Simulation summary

Compound	Symmetry	Functional	Relative energy vs. the C2/c polymorph [meV per atom]
orthorhombic O₂Sr	Immm, no. 71	PBEsol	17.54